Crystal	Case	Method	Remark	Thermochemical threshold energy at 0 K [eV]
gas-phase ion-pair formation e⁻ + SiF3(NEt2) → SiF2(NEt2)⁺ + F⁻ + e⁻	-	CCSD(T)//ωB97X-D3(BJ)	not checked against measurements	10.60
gas-phase ion-pair formation e⁻ + NbF5(NMe3) → NbF5⁻ + NMe3⁺ + e⁻	-	r2SCAN-D4//ωB97X-D3(BJ)	not checked against measurements	7.17
gas-phase ion-pair formation e⁻ + Ge(vinyl)3 → Ge(vinyl)2⁺ + C2H3⁻ + e⁻	-	CCSD(T)//ωB97X-D3(BJ)	not checked against measurements	9.62
gas-phase dissociative electron attachment e⁻ + PMe2(NiPr2) → PMe2⁻ + NiPr2	-	B2GP-PLYP-D3(BJ)//ωB97X-D3(BJ)	not checked against measurements	2.38
the gas-phase dissociative ionization e⁻ + SeCl(OtBu) → Se(OtBu) + Cl⁺ + 2 e⁻	-	ωB97M-V//ωB97X-D3(BJ)	not checked against measurements	15.61
gas-phase dissociative electron attachment e⁻ + W(CO)4(PMe3) → W(CO)3(PMe3)⁻ + CO	-	B2GP-PLYP-D3(BJ)//ωB97X-D3(BJ)	not checked against measurements	0.71
the gas-phase dissociative ionization e⁻ + Pd(NH2)(hfac) → Pd(NH2) + hfac⁺ (rearranged) + 2 e⁻	hfac: hexafluoroacetylacetonato	PBE0-D3(BJ)//ωB97X-D3(BJ)	not checked against measurements	13.21
gas-phase dissociative ionization e⁻ + LaEt2(OH) → LaEt2 + OH⁺ + 2 e⁻	-	PBE0-D3(BJ)//ωB97X-D3(BJ)	not checked against measurements	18.14
the gas-phase ion-pair formation e⁻ + W(CO)5(py) → W(CO)4(py)⁻ + CO⁺ + e⁻	py: pyridine	PBE0-D3(BJ)//ωB97X-D3(BJ)	not checked against measurements	14.19
the gas-phase dissociative electron attachment e⁻ + YCp2(SiH3) → YCp2 + SiH3⁻	-	PBE0-D3(BJ)//ωB97X-D3(BJ)	not checked against measurements	1.46
gas-phase dissociative ionization e⁻ + Pt(CO)2(NCMe) → Pt(CO)(NCMe) + CO⁺ + 2 e⁻	NCMe: acetonitrile	CCSD(T)//ωB97X-D3(BJ)	not checked against measurements	14.53
gas-phase dissociative electron attachment e⁻ + AlMe3(PH3) → AlMe2(PH3)⁻ (as loosely held pieces) + CH3	-	ωB97M-V//ωB97X-D3(BJ)	not checked against measurements	2.95
pyridine⁺ + AlCl3 + 2 e⁻ channel of gas-phase electron-impact ionization of AlCl3(py)	py: pyridine	CCSD(T)//ωB97X-D3(BJ)	not checked against measurements	10.96
gas-phase dissociative ionization e⁻ + PtCl2(cod) → PtCl(cod) + Cl⁺ + 2 e⁻	cod: 1,5-cyclooctadiene	B2GP-PLYP-D3(BJ)//ωB97X-D3(BJ)	not checked against measurements	16.60
gas-phase dissociative ionization e⁻ + MnCp(CO)(NH3) → MnCp(NH3) + CO⁺ + 2 e⁻	-	r2SCAN-D4//ωB97X-D3(BJ)	not checked against measurements; a ground state's spin is unsure	15.55
gas-phase dissociative electron attachment e⁻ + Pt(MeCp)Me2(NH2) → PtMe2(NH2)⁻ + MeCp	-	ωB97M-V//ωB97X-D3(BJ)	not checked against measurements	0.51